First-principles data

r2SCAN gives an indium-on-zinc substitution (In_Zn) in zinc blende ZnSe a Bader charge of the In atom (defect charge +1) of 1.18 e.

ωB97M-V//ωB97X-D3(BJ) gives the gas-phase dissociation Si(iPr)F2⁺ → Si(iPr)F⁺ + F (remark: not checked against measurements) a dissociation energy at 0 K of 6.03 eV.